Simulation summary

crystal  space group  method  remark  result
C12H26Br2N2O2  P-1  r2SCAN+rVV10  -  stiffness matrix element C11 18.3 GPa; stiffness matrix element C12 13.7 GPa; stiffness matrix element C13 7.8 GPa; stiffness matrix element C22 28.9 GPa; stiffness matrix element C23 11.0 GPa; stiffness matrix element C33 23.4 GPa
Y₂Ni₂O₇  Fd3̄m, #227  r2SCAN+U  -  stiffness matrix element C11 343 GPa; stiffness matrix element C12 138 GPa; stiffness matrix element C44 128 GPa
YSbO4  P21/c  DFT (r2SCAN)  elastically unstable  stiffness matrix element C44 104 GPa; stiffness matrix element C55 70.7 GPa; stiffness matrix element C66 -12.7 GPa; stiffness matrix element C15 19.3 GPa; stiffness matrix element C25 21.9 GPa; stiffness matrix element C35 0.9 GPa
Ag2AlGeTe4  Pmn21  r2SCAN+rVV10  -  stiffness matrix element C44 11.7 GPa; stiffness matrix element C55 11.6 GPa; stiffness matrix element C66 11.0 GPa
SrPd2Zn5  Immm  DFT (r2SCAN)  -  stiffness matrix element C44 16.0 GPa; stiffness matrix element C55 20.0 GPa; stiffness matrix element C66 25.8 GPa
Mg₂Sn₉O₁₃  C2/m, #12  DFT (r2SCAN)  -  stiffness matrix element C46 -13.0 GPa
Ba₅Au₅Zn₂  C2/m, #12  DFT (r2SCAN)  -  stiffness matrix element C46 5.0 GPa
C₃₄H₂₄N₆O₁₀Zn₂  P1̄, #2  r2SCAN+rVV10  -  stiffness matrix element C45 2.2 GPa; stiffness matrix element C46 -3.7 GPa; stiffness matrix element C56 -1.0 GPa
gamma-Ca₂GeO₄  -  DFT (r2SCAN)  -  stiffness matrix element C11 124 GPa; stiffness matrix element C12 62.4 GPa; stiffness matrix element C13 64.8 GPa; stiffness matrix element C22 150 GPa; stiffness matrix element C23 67.0 GPa; stiffness matrix element C33 186 GPa
CaCoC  P21/c  DFT (r2SCAN)  -  stiffness matrix element C44 83.3 GPa; stiffness matrix element C55 57.3 GPa; stiffness matrix element C66 48.1 GPa; stiffness matrix element C15 -10.9 GPa; stiffness matrix element C25 -15.7 GPa; stiffness matrix element C35 -44.8 GPa
2H-TaS₂  -  r2SCAN+rVV10  -  stiffness matrix element C11 214 GPa; stiffness matrix element C12 66.9 GPa; stiffness matrix element C13 7.8 GPa; stiffness matrix element C33 44.3 GPa; stiffness matrix element C44 13.5 GPa
AcZrAsO₂  Cmcm, #63  DFT (r2SCAN)  -  stiffness matrix element C44 59.5 GPa; stiffness matrix element C55 94.1 GPa; stiffness matrix element C66 62.8 GPa
La₃Co₂Sn₃  C2/m, #12  DFT (r2SCAN)  -  stiffness matrix element C46 -4.0 GPa
Zr₃Ta₃FeGa₂  P6̄2m, #189  DFT (r2SCAN)  -  stiffness matrix element C11 257 GPa; stiffness matrix element C12 92.1 GPa; stiffness matrix element C13 117 GPa; stiffness matrix element C33 203 GPa; stiffness matrix element C44 103 GPa
C₁₂H₁₂N₂Te₂  P1̄, #2  r2SCAN+rVV10  -  stiffness matrix element C24 0.4 GPa; stiffness matrix element C25 -0.1 GPa; stiffness matrix element C26 0.6 GPa; stiffness matrix element C34 1.4 GPa; stiffness matrix element C35 -0.1 GPa; stiffness matrix element C36 -1.5 GPa
MnCu3  P63/mmc  DFT (r2SCAN)  -  stiffness matrix element C11 209 GPa; stiffness matrix element C12 120 GPa; stiffness matrix element C13 78.4 GPa; stiffness matrix element C33 255 GPa; stiffness matrix element C44 41.3 GPa
ScZr₃Al₈  R3m, #160  DFT (r2SCAN)  -  stiffness matrix element C11 244 GPa; stiffness matrix element C12 48.5 GPa; stiffness matrix element C13 52.1 GPa; stiffness matrix element C33 240 GPa; stiffness matrix element C44 101 GPa; stiffness matrix element C14 5.1 GPa
CaMn₂O₆  C2/m, #12  r2SCAN+U  -  stiffness matrix element C44 50.4 GPa; stiffness matrix element C55 48.2 GPa; stiffness matrix element C66 78.0 GPa; stiffness matrix element C15 -30.1 GPa; stiffness matrix element C25 5.4 GPa; stiffness matrix element C35 -1.6 GPa
LaRu3Ga2  P6/mmm  DFT (r2SCAN)  -  stiffness matrix element C11 230 GPa; stiffness matrix element C12 115 GPa; stiffness matrix element C13 108 GPa; stiffness matrix element C33 253 GPa; stiffness matrix element C44 66.8 GPa
Ni₇Ge₃  C2/m, #12  DFT (r2SCAN)  -  stiffness matrix element C11 284 GPa; stiffness matrix element C12 189 GPa; stiffness matrix element C13 137 GPa; stiffness matrix element C22 230 GPa; stiffness matrix element C23 143 GPa; stiffness matrix element C33 294 GPa
YC  C2/m, #12  r2SCAN+rVV10  -  stiffness matrix element C11 68.7 GPa; stiffness matrix element C12 42.9 GPa; stiffness matrix element C13 33.7 GPa; stiffness matrix element C22 191 GPa; stiffness matrix element C23 14.3 GPa; stiffness matrix element C33 254 GPa
CaIrGe₂  Cmcm, #63  DFT (r2SCAN)  -  stiffness matrix element C44 36.4 GPa; stiffness matrix element C55 75.8 GPa; stiffness matrix element C66 27.5 GPa
Ca₃LaGa₂  Pmc2₁, #26  DFT (r2SCAN)  -  stiffness matrix element C11 65.2 GPa; stiffness matrix element C12 20.3 GPa; stiffness matrix element C13 26.3 GPa; stiffness matrix element C22 66.4 GPa; stiffness matrix element C23 22.1 GPa; stiffness matrix element C33 38.7 GPa
Mg3ZrAu2  Pmc21  DFT (r2SCAN)  -  stiffness matrix element C11 142 GPa; stiffness matrix element C12 64.5 GPa; stiffness matrix element C13 69.2 GPa; stiffness matrix element C22 133 GPa; stiffness matrix element C23 45.8 GPa; stiffness matrix element C33 28.5 GPa
ZrAg₂  Cmcm, #63  DFT (r2SCAN)  -  stiffness matrix element C11 178 GPa; stiffness matrix element C12 103 GPa; stiffness matrix element C13 72.5 GPa; stiffness matrix element C22 194 GPa; stiffness matrix element C23 71.2 GPa; stiffness matrix element C33 196 GPa
SrMgPdZn  R3m  DFT (r2SCAN)  -  stiffness matrix element C11 86.9 GPa; stiffness matrix element C12 50.4 GPa; stiffness matrix element C13 18.9 GPa; stiffness matrix element C33 61.0 GPa; stiffness matrix element C44 13.2 GPa; stiffness matrix element C14 -0.9 GPa
La2Pt3AgGa4  P-4m2  DFT (r2SCAN)  -  stiffness matrix element C11 160 GPa; stiffness matrix element C12 78.5 GPa; stiffness matrix element C13 110 GPa; stiffness matrix element C33 144 GPa; stiffness matrix element C44 38.5 GPa; stiffness matrix element C66 9.5 GPa
La₃Mg₂Ge₄  C2/m, #12  DFT (r2SCAN)  -  stiffness matrix element C44 35.7 GPa; stiffness matrix element C55 36.8 GPa; stiffness matrix element C66 60.1 GPa; stiffness matrix element C15 2.9 GPa; stiffness matrix element C25 0.5 GPa; stiffness matrix element C35 -0.8 GPa
FrAuH₃  I4/mmm, #139  DFT (r2SCAN)  -  stiffness matrix element C11 24.7 GPa; stiffness matrix element C12 6.7 GPa; stiffness matrix element C13 9.4 GPa; stiffness matrix element C33 22.4 GPa; stiffness matrix element C44 6.9 GPa; stiffness matrix element C66 6.4 GPa
Sc₂Hf₂Ag  I4/mmm, #139  DFT (r2SCAN)  -  stiffness matrix element C11 150 GPa; stiffness matrix element C12 30.5 GPa; stiffness matrix element C13 63.9 GPa; stiffness matrix element C33 128 GPa; stiffness matrix element C44 59.3 GPa; stiffness matrix element C66 30.6 GPa
Tutton salt Tl₂Cu(SO₄)₂·6H₂O  -  DFT (r2SCAN)  -  stiffness matrix element C44 9.1 GPa; stiffness matrix element C55 15.1 GPa; stiffness matrix element C66 5.9 GPa; stiffness matrix element C15 -7.5 GPa; stiffness matrix element C25 0.7 GPa; stiffness matrix element C35 -3.4 GPa
LiAgIn₂Se₄  I4̄, #82  r2SCAN+rVV10  -  stiffness matrix element C16 0.6 GPa